r2SCAN meta-GGA run on CsLa3Hf4Sb2Te2O24 (P-3) finished: rigidity modulus = 38 GPa, E-modulus = 100 GPa
r2SCAN+rVV10 run on LiSiON (Pca21) finished: average volume per atom = 9.7 A^3/atom
r2SCAN meta-GGA run on LiGdOSe (P4/nmm) finished: net magnetization = 0.00 μB per atom
HSE06 with spin-orbit coupling where it matters, averaged at 300 K, over all directions run on InSe (Pnnm), carriers: holes finished: average hole effective mass (HSE06) = 0.57 m_e [experimental value: InSe (γ, R3m): hole mass = 0.17 m_e (along c, photoluminescence)]
r2SCAN meta-GGA run on RbKHf4Sb4ON (P2/m) finished: specific surface energy of the easiest face in its most favourable termination = 0.21 J m-2, work function ϕ of the energetically favoured termination of the easiest-to-form crystal face = 1.97 eV
HSE06 hybrid DFT run on pyrochlore Tl2Pt2O7 finished: calculated direct gap E_g^dir = 1.92 eV, calculated energy gap including spin-orbit interaction = 1.69 eV
r2SCAN meta-GGA run on Ti4N5 (I4/m) finished: density ρ = 4.74 g/cc, decomposition energy (negative if stable) = 43 meV per atom, energy of cohesion = 6.46 eV/atom, total DOS at the Fermi energy = 0.22 per eV per atom
r2SCAN+rVV10 run on (21-30)-oriented Al13AsP10S3 surface (P3) (remark: may be polar) finished: surface energy per unit area = 1.06 J m-2
r2SCAN meta-GGA run on PdCr2O6 (Cmmm) (remark: the magnetic order is undecided) finished: net magnetization = 0.22 μB per atom
DFT (PBEsol) run on (0001)-oriented HfZr3SnB2N2 surface (P6_3mc) finished: surface energy per unit area = 1.96 J m-2
r2SCAN meta-GGA run on (100)-oriented Li2WO4 surface (Fd-3m), another cut (remark: may be polar) finished: surface energy per unit area = 2.79 J m-2
HSE06 hybrid DFT run on Bi2O3 (I2_13) finished: calculated direct gap E_g^dir = 3.25 eV, calculated energy gap including spin-orbit interaction = 2.67 eV [experimental value: Bi2O3 (α, monoclinic, P21/c): band gap = 2.8 eV; Bi2O3 (β, tetragonal, P-421c): band gap = 2.58 eV]